First-principles data

DFT-r2SCAN predicts that AgCu2TaS4 in P-42m has a bulk modulus of 35 GPa. r2SCAN+rVV10 gives C₃H₅CuN₄S in P2₁/c, #14 a bulk modulus of 21 GPa.